Calculated properties

* TeI3Cl (Pmn21), (011) surface: r²SCAN+rVV10 surface energy 0.2 J/m2
* GeLi$_2$O$_4$Rb$_2$ (#2): r²SCAN+rVV10 ρ 4.04 g/cm^3, decomposition energy ΔE$_d$ (compound minus competing phases) -30 meV/atom, E$_{coh}$ per atom 4.29 eV atom⁻¹
* AgHg$_2$InTe$_4$ (001) (#121): r2SCAN ionization energy 5.3 eV
* NNi$_2$W$_3$ (#213): r2SCAN calculated band gap E$_g$ 0.0 eV